CCSD(T)//ωB97X-D3(BJ) predicts that the gas-phase dissociation SiFClBr → SiFBr + Cl (remark: not checked against measurements) has a ΔE_diss(0 K) of 2.72 eV. DLPNO-CCSD(T)/CBS//B3LYP-D4 plus ωB97M-V/SMD solvation predicts that the aqueous cleavage of the Si-N bond of Si(NH2)2F-NHSiH3 (a cluster model of silicon nitride) by OH⁻ (no further explicit waters, etchant at 1 mol/L, associative path) (remark: this method missed its lab check; with so few waters the separated reactants lie too high, so the etchant seems too reactive) has a reactant-complex free energy at 25 °C, referenced to the free reactants of 0.3 kJ/mol, a Gibbs energy of activation Δ‡G for TS1 measured from the isolated reactants (formation of the Si-O bond, 25 °C) of 35.0 kJ/mol, a G(adduct intermediate) − G(separated reactants) at 25 °C of -44.1 kJ/mol, a ΔG(TS2, Si–N cleavage + H transfer) vs. separated reactants at 25 °C of 28.8 kJ/mol and a G(product complex) − G(separated reactants) at 25 °C of -54.2 kJ/mol. PBEsol on r2SCAN+rVV10 geometries gives a wurtzite-phase AlN(0001) layer between two chromium (110) contacts held at the same potential (8 cation layers thick, bcc Cr strained to match the film, abrupt interfaces, single domain) (remark: the same calculation in r2SCAN+rVV10 missed its lab check; includes any change in the interface's bonding) a change in electron Schottky barrier height on polarization reversal (P away from minus toward the electrode) of -0.75 eV. HSE06 on r2SCAN+rVV10 geometries gives ZrO2 (polar orthorhombic Pca2₁) doped with Ga on 6.25% of the cation sublattice and charge-balanced by vacancies on 1.56% of O sites (zero stress, single Zr30Ga2O63 SQS, homogeneous polarization switching via Pbcm, O ions crossing the cation planes) (remark: not checked against measurements) a barrier height for polarization switching of 156.6 meV per formula unit.